Compound & Functional & Remark & Result \\
\hline
Ca$_3$BiN(110) (Pm$\bar{3}$m) on top of BaSnO$_3$(110) (Pm$\bar{3}$m) & r2SCAN+rVV10 with HSE06 band edges & - & valence band lineup (film measured from the substrate) 3.38 eV; conduction band lineup (film measured from the substrate) 1.50 eV \\
PtSb(10$\bar{1}$1) (P6$_3$/mmc)/MgSe$_2$(100) (Pa$\bar{3}$) & r2SCAN+rVV10 & this method failed a lab check: work of separation & work of interfacial separation 0.889 J/m^2 \\
NbPd$_3$(112) (I4/mmm)/BaMg$_2$Sb$_2$(0001) (P$\bar{3}$m1) & r2SCAN+rVV10 with HSE06 band edges & this method failed a lab check: a barrier's change between two metals on one substrate & E$_c$ − E$_F$ at the interface 0.208 eV; E$_F$ − E$_v$ at the interface 0.958 eV \\
GeS(100) (Pnma)/MgTe(10$\bar{1}$0) (P6$_3$mc) & r2SCAN+rVV10 & - & work of interfacial separation 0.310 J/m^2; shortest distance across the interface 2.69 Å; interfacial dipole shift -0.958 eV \\
MgB$_9$N(0001) (R$\bar{3}$m) on top of MoSe$_2$(0001) (P6$_3$/mmc) & r2SCAN+rVV10 with HSE06 band edges & - & valence band lineup (film measured from the substrate) -0.391 eV; conduction band lineup (film measured from the substrate) 0.561 eV \\
monolayer HfS2 on Nb2CS2 & r2SCAN+rVV10 & - & work per unit area to rigidly separate the interface 0.273 J/m^2; interlayer distance 3.28 Å; work function Φ of the contact 5.70 eV; shift of the vacuum level caused by the 2D overlayer -0.0233 eV \\
Fm-3m YSb(100) on Pnna GeAsSe(001) & r2SCAN+rVV10 & this method failed a lab check: work of separation & work of interfacial separation 0.360 J/m^2 \\
KNbO$_3$–YSc$_{0.5}$In$_{0.5}$O$_3$ heterointerface, pseudomorphic on Ba$_{0.5}$Sr$_{0.5}$TiO$_3$(001) & a dielectric-dependent hybrid + spin-orbit coupling & this method failed a lab check: barrier for electrons & conduction band lineup (second layer measured from the first layer) 3.39 eV \\